Computed values

compound	symmetry	method	theoretical least direct gap by G0W0 with spin-orbit coupling [eV]	theoretical excess of the least direct gap over the band gap by G0W0 with spin-orbit coupling [eV]
Rb2MgGeS4	C2, monoclinic	G0W0 from r²SCAN (with r²SCAN's spin-orbit coupling added)	4.99	0.02
Na5MgSnSb	R3m, rhombohedral	G0W0 from r²SCAN (with r²SCAN's spin-orbit coupling added)	0.65	0.14